[a collision-limit estimate on ωB97M(2)//PBE0-D3(BJ)] gas-phase reaction GaMe2(NHMe) → GaMe2 + NHMe (remark: not checked against measurements): log10 of an upper bound on the high-pressure rate constant in s⁻¹ at 200 °C = -21.5, log10 of an upper bound on the high-pressure rate constant in s⁻¹ at 300 °C = -14.5, log10 of an upper bound on the high-pressure rate constant in s⁻¹ at 400 °C = -9.5
[a collision-limit estimate on r2SCAN-D4//PBE0-D3(BJ)] gas-phase reaction SbCl2(SH) → SbCl2 + SH (remark: not checked against measurements): log10 of an upper bound on the high-pressure rate constant in s⁻¹ at 200 °C = -10.2, log10 of an upper bound on the high-pressure rate constant in s⁻¹ at 300 °C = -5.4, log10 of an upper bound on the high-pressure rate constant in s⁻¹ at 400 °C = -2.0